Crystal & Symmetry & System & Theory & Remark & Isotropic ²⁹Si hyperfine coupling a [MHz] & Axial ²⁹Si hyperfine coupling b (A∥ = a + 2b) [MHz] \\
\hline
ZrSiO4 & I41/amd & vacancy of O next to interstitial H, charge -2, spin 1/2, about C1 symmetry, nucleus: Si with 4 O at 1.59 to 1.64 Å, 3.23 Å from the atom with the most spin & PBEsol on HSE06 geometries & the isotropic part lacks core polarization & -10.2 & -0.88 \\
β-N$_4$Si$_3$ & - & Mg–P complex (MgSi–PSi), charge +1, spin 1, about C1 symmetry, nucleus: Si with 4 N at 1.71 to 1.74 Å, 1.74 Å from the atom with the most spin & DD-PBE0 on HSE06 geometries & the isotropic part lacks core polarization & 13.9 & 0.16 \\
3C-CSi & - & Mo atom occupying a Si lattice site (MoSi), 3C polytype, charge +1, spin 1/2, about D2d symmetry, nucleus: Si with 4 C at 1.88 to 1.89 Å, 5.34 Å from the atom with the most spin, mean of 8 alike & PBEsol on HSE06 geometries & the isotropic part lacks core polarization & -2.00 & -0.10 \\
diamond cubic Si & Fd-3m & Zn on Si's site next to interstitial Cr, charge +1, spin 3/2, about C3v symmetry, nucleus: Si with 4 Si at 2.34 to 2.35 Å, 4.9 Å from the atom with the most spin, mean of 3 alike & DD-PBE0 on HSE06 geometries & may be spin-contaminated; the isotropic part lacks core polarization & -7.08 & -0.39 \\